## CCHCHC on Rh(211) with 16.9 preadsorbed O atoms per nm², A = 1.07 nm²
rev-vdW-DF2 results
remark: the surface itself rearranges; the layer rearranges into a higher form than its reference, and a lower one may exist; an adsorbed state may be short-lived; the layer has a lower arrangement that the search missed; may include a further rebuilding of the surface; the layer is metastable
shortest C-Rh distance (adsorbate C, surface Rh): 1.96 Å
maximum C-C bond length within the adsorbate: 1.45 Å
carbon–hydrogen bond length in the adsorbate: 1.09 Å